Sr₂Ag₂TeSBr₂ (space group No. 74) | PET-OMAD-S (machine-learned potential) (remark: doubtful: the cell and its end members may not have kept one structure) | enthalpy of mixing ΔH_mix from the P4/nmm end members SrAgTeBr and SrAgSBr: 0.386 meV/atom